DFT results

At the r2SCAN+rVV10//rev-vdW-DF2 level, CH3CCH adsorbed on the Cu(111) surface (remark: the same calculation in rev-vdW-DF2 missed its lab check on binding energies) shows an adsorption free energy in the harmonic approximation at 200 °C and 10 Pa of -0.55 eV, an adsorption free energy in the harmonic approximation at 300 °C and 10 Pa of -0.29 eV and an adsorption free energy in the harmonic approximation at 400 °C and 10 Pa of -0.04 eV. At the optB88-vdW//rev-vdW-DF2 level, CH3CH2CH3 adsorbed on Mo(321) (remark: the same calculation in rev-vdW-DF2 missed its lab check on binding energies) shows an adsorption free energy in the harmonic approximation at 200 °C and 10 Pa of 0.64 eV, an adsorption free energy in the harmonic approximation at 300 °C and 10 Pa of 0.88 eV and an adsorption free energy in the harmonic approximation at 400 °C and 10 Pa of 1.12 eV. At the rev-vdW-DF2 level, NH3(ads) on TiSi(210) (Si-term., b < c < a) (remark: this method missed its lab check on binding energies) shows an adsorption free energy in the harmonic approximation at 200 °C and 10 Pa of -0.07 eV, an adsorption free energy in the harmonic approximation at 300 °C and 10 Pa of 0.15 eV and an adsorption free energy in the harmonic approximation at 400 °C and 10 Pa of 0.36 eV. According to RPBE//rev-vdW-DF2, the CH3Br adsorbate on an ε-TaN(10-11) slab with N termination (remark: the same calculation in rev-vdW-DF2 missed its lab check on binding energies) has an adsorption free energy in the harmonic approximation at 200 °C and 10 Pa of 0.53 eV, an adsorption free energy in the harmonic approximation at 300 °C and 10 Pa of 0.75 eV and an adsorption free energy in the harmonic approximation at 400 °C and 10 Pa of 0.97 eV. According to rev-vdW-DF2, HiPr-amd adsorbed on Ni-terminated δ-Ni2Si(100) (axes b < a < c) (HiPr-amd: N,N'-diisopropylacetamidine) (remark: this method missed its lab check on binding energies) has an adsorption free energy in the harmonic approximation at 200 °C and 10 Pa of -0.42 eV, an adsorption free energy in the harmonic approximation at 300 °C and 10 Pa of -0.10 eV and an adsorption free energy in the harmonic approximation at 400 °C and 10 Pa of 0.22 eV. According to r2SCAN+rVV10//rev-vdW-DF2, CH3F/IrAl(110) with mixed Al/Ir termination (remark: the same calculation in rev-vdW-DF2 missed its lab check on binding energies) has an adsorption free energy in the harmonic approximation at 200 °C and 10 Pa of 0.69 eV, an adsorption free energy in the harmonic approximation at 300 °C and 10 Pa of 0.90 eV and an adsorption free energy in the harmonic approximation at 400 °C and 10 Pa of 1.10 eV. According to rev-vdW-DF2, CH3NH2(ads) on the mixed Sc–Si termination of ScSi(010) (unit cell edges c < a < b) (remark: this method missed its lab check on binding energies; the program warned about an electronic state) has an adsorption free energy in the harmonic approximation at 200 °C and 10 Pa of 0.02 eV, an adsorption free energy in the harmonic approximation at 300 °C and 10 Pa of 0.25 eV and an adsorption free energy in the harmonic approximation at 400 °C and 10 Pa of 0.48 eV. At the rev-vdW-DF2 level, HCN adsorbed on the Rh(211) surface (remark: this method missed its lab check on binding energies) shows an adsorption free energy in the harmonic approximation at 200 °C and 10 Pa of -0.98 eV, an adsorption free energy in the harmonic approximation at 300 °C and 10 Pa of -0.72 eV and an adsorption free energy in the harmonic approximation at 400 °C and 10 Pa of -0.46 eV. At the r2SCAN+rVV10//rev-vdW-DF2 level, CO on the Mo/Si-terminated (110) surface of tetragonal MoSi2 (remark: the same calculation in rev-vdW-DF2 missed its lab check on binding energies) shows an adsorption free energy in the harmonic approximation at 200 °C and 10 Pa of -0.95 eV, an adsorption free energy in the harmonic approximation at 300 °C and 10 Pa of -0.72 eV and an adsorption free energy in the harmonic approximation at 400 °C and 10 Pa of -0.49 eV. At the optB88-vdW//rev-vdW-DF2 level, SiF2 adsorbed at the (011) face of PtSi with Si termination (axis convention b < a < c) (remark: the same calculation in rev-vdW-DF2 missed its lab check on binding energies) shows an adsorption free energy in the harmonic approximation at 200 °C and 10 Pa of -0.59 eV, an adsorption free energy in the harmonic approximation at 300 °C and 10 Pa of -0.33 eV and an adsorption free energy in the harmonic approximation at 400 °C and 10 Pa of -0.08 eV. According to optB88-vdW//rev-vdW-DF2, CH3NH2 adsorbed on the Ni(111) surface (remark: the same calculation in rev-vdW-DF2 missed its lab check on binding energies) has an adsorption free energy in the harmonic approximation at 200 °C and 10 Pa of 0.07 eV, an adsorption free energy in the harmonic approximation at 300 °C and 10 Pa of 0.31 eV and an adsorption free energy in the harmonic approximation at 400 °C and 10 Pa of 0.56 eV. According to rev-vdW-DF2, SiI3CH3(ads) on HfSi(210) (Si-term., b < c < a) (remark: this method missed its lab check on binding energies; an adsorbate has partly split; some starts fell apart, so it may be short-lived) has an adsorption free energy in the harmonic approximation at 200 °C and 10 Pa of -1.07 eV, an adsorption free energy in the harmonic approximation at 300 °C and 10 Pa of -0.80 eV and an adsorption free energy in the harmonic approximation at 400 °C and 10 Pa of -0.54 eV. At the r2SCAN+rVV10//rev-vdW-DF2 level, TaBr5 adsorbed on the Al-terminated Al3Ta(110) surface (remark: the same calculation in rev-vdW-DF2 missed its lab check on binding energies) shows an adsorption free energy in the harmonic approximation at 200 °C and 10 Pa of -1.25 eV, an adsorption free energy in the harmonic approximation at 300 °C and 10 Pa of -0.98 eV and an adsorption free energy in the harmonic approximation at 400 °C and 10 Pa of -0.71 eV. According to RPBE//rev-vdW-DF2, CH2NH adsorbed on Si-terminated TaSi2(10-12) (remark: the same calculation in rev-vdW-DF2 missed its lab check on binding energies; the surface itself rearranges) has an adsorption free energy in the harmonic approximation at 200 °C and 10 Pa of 0.18 eV, an adsorption free energy in the harmonic approximation at 300 °C and 10 Pa of 0.46 eV and an adsorption free energy in the harmonic approximation at 400 °C and 10 Pa of 0.73 eV. At the RPBE//rev-vdW-DF2 level, CH3I/RhAl(110) with mixed Al/Rh termination (remark: the same calculation in rev-vdW-DF2 missed its lab check on binding energies) shows an adsorption free energy in the harmonic approximation at 200 °C and 10 Pa of 0.85 eV, an adsorption free energy in the harmonic approximation at 300 °C and 10 Pa of 1.07 eV and an adsorption free energy in the harmonic approximation at 400 °C and 10 Pa of 1.29 eV. At the r2SCAN+rVV10//rev-vdW-DF2 level, AlClI2 adsorbed on Al/Co-terminated CoAl(110) (remark: the same calculation in rev-vdW-DF2 missed its lab check on binding energies; an adsorbate has partly split; some starts fell apart, so it may be short-lived; the slab's lower magnetic state isn't used) shows an adsorption free energy in the harmonic approximation at 200 °C and 10 Pa of -2.50 eV, an adsorption free energy in the harmonic approximation at 300 °C and 10 Pa of -2.22 eV and an adsorption free energy in the harmonic approximation at 400 °C and 10 Pa of -1.95 eV. At the optB88-vdW//rev-vdW-DF2 level, NHCHCHNH/NiAl(110) with mixed Al/Ni termination (remark: the same calculation in rev-vdW-DF2 missed its lab check on binding energies) shows an adsorption free energy in the harmonic approximation at 200 °C and 10 Pa of -0.77 eV, an adsorption free energy in the harmonic approximation at 300 °C and 10 Pa of -0.47 eV and an adsorption free energy in the harmonic approximation at 400 °C and 10 Pa of -0.17 eV. According to rev-vdW-DF2, MoCl4 adsorbed on the Si-terminated Mo5Si3(110) surface (remark: this method missed its lab check on binding energies; a bond is so stretched that an adsorbate may be little more than its pieces; some starts fell apart, so it may be short-lived) has an adsorption free energy in the harmonic approximation at 200 °C and 10 Pa of -2.14 eV, an adsorption free energy in the harmonic approximation at 300 °C and 10 Pa of -1.84 eV and an adsorption free energy in the harmonic approximation at 400 °C and 10 Pa of -1.55 eV. At the optB88-vdW//rev-vdW-DF2 level, CH2NH adsorbed on Mo/N-terminated β-Mo2N(001) (remark: the same calculation in rev-vdW-DF2 missed its lab check on binding energies) shows an adsorption free energy in the harmonic approximation at 200 °C and 10 Pa of -1.15 eV, an adsorption free energy in the harmonic approximation at 300 °C and 10 Pa of -0.87 eV and an adsorption free energy in the harmonic approximation at 400 °C and 10 Pa of -0.60 eV. According to rev-vdW-DF2, HF adsorbed on the Pt(111) surface (remark: this method missed its lab check on binding energies) has an adsorption free energy in the harmonic approximation at 200 °C and 10 Pa of 0.67 eV, an adsorption free energy in the harmonic approximation at 300 °C and 10 Pa of 0.84 eV and an adsorption free energy in the harmonic approximation at 400 °C and 10 Pa of 1.00 eV. At the optB88-vdW//rev-vdW-DF2 level, ZrCl4 adsorbed on Si-terminated ZrSi2(021) (axes c < a < b) (remark: the same calculation in rev-vdW-DF2 missed its lab check on binding energies) shows an adsorption free energy in the harmonic approximation at 200 °C and 10 Pa of -0.23 eV, an adsorption free energy in the harmonic approximation at 300 °C and 10 Pa of 0.04 eV and an adsorption free energy in the harmonic approximation at 400 °C and 10 Pa of 0.31 eV. At the optB88-vdW//rev-vdW-DF2 level, CH3CH2CH2CH3 adsorbed on the Ir(211) surface (remark: the same calculation in rev-vdW-DF2 missed its lab check on binding energies) shows an adsorption free energy in the harmonic approximation at 200 °C and 10 Pa of 0.33 eV, an adsorption free energy in the harmonic approximation at 300 °C and 10 Pa of 0.56 eV and an adsorption free energy in the harmonic approximation at 400 °C and 10 Pa of 0.79 eV. At the r2SCAN+rVV10//rev-vdW-DF2 level, CpH* on Ti5Si3(0001) (Si/Ti termination) (remark: the same calculation in rev-vdW-DF2 missed its lab check on binding energies; run without spin, with rev-vdW-DF2's change with spin added; the program warned about an electronic state) shows an adsorption free energy in the harmonic approximation at 200 °C and 10 Pa of -1.05 eV, an adsorption free energy in the harmonic approximation at 300 °C and 10 Pa of -0.77 eV and an adsorption free energy in the harmonic approximation at 400 °C and 10 Pa of -0.50 eV. According to r2SCAN+rVV10//rev-vdW-DF2, Co(CO)3(NO) adsorbed on the Si-terminated CoSi2(111) surface (remark: the same calculation in rev-vdW-DF2 missed its lab check on binding energies) has an adsorption free energy in the harmonic approximation at 200 °C and 10 Pa of 0.81 eV, an adsorption free energy in the harmonic approximation at 300 °C and 10 Pa of 1.06 eV and an adsorption free energy in the harmonic approximation at 400 °C and 10 Pa of 1.31 eV.